DFT (r2SCAN) gives the (110) surface of MnRuCoSn [F-43m] (4.3 Å film) an average DOS within approximately ±0.2 eV of the Fermi level of 0.742 states/eV per atom, a spin polarization near the Fermi level of 10.81 % and a largest on-site spin moment of 3.768 μB. DFT (r2SCAN) gives Hf<sub>4</sub>Fe<sub>2</sub>PdPtSb<sub>4</sub> [I-4] (remark: doubtful) a harmonic mean of the directional hole effective masses of 1.258 mₑ. PET-MAD-S 1.6 (machine-learned potential) gives InAl<sub>5</sub>Sb<sub>6</sub> [Pm] a volume per atom of 30.4 Å3/atom. DFT (r2SCAN) predicts that Ge substituting for Ga in Ti4NiGaN2 [P-6m2] (1 in 4) has a substitution energy E<sub>sub</sub> of -0.11 eV. PBEsol+DMFT predicts that BaFe2Si2 [I4/mmm] has a largest screened d-shell local moment in the paramagnetic phase of 0.406 μB, a max. d-shell μ<sub>inst</sub> of 1.718 μB and a mass enhancement m*/m of 1.528. DFT (r2SCAN) gives the (001) surface of Ti5Co6Zn [Immm] (18.6 Å film) (remark: doubtful) a magnetic moment of 0.25 μ_B/atom. PBEsol+DMFT predicts that the (10-10) surface of Hf2VN3 [P-3m1] (5.4 Å film) has a largest screened d-shell local moment in the paramagnetic phase of 0.123 μB and a max. d-shell μ<sub>inst</sub> of 1.676 μB. r2SCAN+SOC predicts that aluminum-site cadmium (Cd<sub>Al</sub>) (site 1 of 3) in AgAl<sub>5</sub> [P4/mmm] (1/20 substitution) has an average DOS within approximately ±0.4 eV of the Fermi level of 0.369 states/eV per atom. DFT-LDA predicts that Co<sub>2</sub>AgSn<sub>4</sub> (10-11) [R-3m] (10.7 Å slab) (remark: doubtful: it includes the strain energy of another functional's geometry) has a γ<sub>surf</sub> of 1.19 J/m². hybrid DFT (HSE06) predicts that the (0001) surface of Ba3CrN3 [P63/m] (5.4 Å film) has a calculated VBM–CBM gap of 0.41 eV. DFT (r2SCAN) gives Rh substituting for Sr in Sr2CuO3 [Immm] (1 in 10) a cell length a of 3.473 Å, a b-axis lattice constant of 3.930 Å, a cell parameter along the c axis of 12.68 Å and a relative change in volume per atom of -0.298 %. PBEsol+DMFT gives neutral chlorine on the nitrogen site (Cl<sub>N</sub>) in MnN<sub>2</sub>Cl<sub>2</sub> [C2/m] (calculated in a cell of 35 atoms) (remark: not the ground state) a largest screened d-shell local moment in the paramagnetic phase of 4.871 μB and a max. d-shell μ<sub>inst</sub> of 4.883 μB. rVV10 predicts that vanadium-site tungsten (W<sub>V</sub>) in NbVS<sub>5</sub> [P2<sub>1</sub>/m] (1/4 substitution) has an average DOS within approximately ±0.4 eV of the Fermi level of 0.320 states/eV per atom, a spin polarization near the Fermi level of 8.84 %, a M<sub>tot</sub> per cell of 1.921 μB and a largest on-site spin moment of 1.065 μB. DFT (r2SCAN) gives a neutral vacancy on the tellurium sublattice (V<sub>Te</sub>) (site 3 of 3) in W<sub>2</sub>Mo<sub>2</sub>S<sub>5</sub>Te<sub>3</sub> [P3m1] (48-site supercell, all Δμ = 0 relative to the elemental phases) (remark: doubtful: it includes the strain energy of another functional's geometry) an energy of formation of 1.67 eV. DFT (r2SCAN) gives Heusler YAg<sub>2</sub>In (110) (9.7 Å slab) a γ<sub>surf</sub> of 1.13 J/m². DFT (r2SCAN) predicts that PdCo<sub>3</sub>SiGe<sub>3</sub> (010) [Cm] (7.1 Å slab) has a WF of 4.79 eV.